First-principles data

TASK run on MgIn2SnN4 [I-42m], on the lattice of MgIn2GeN4 finished: calculated minimum direct band gap = 1.488 eV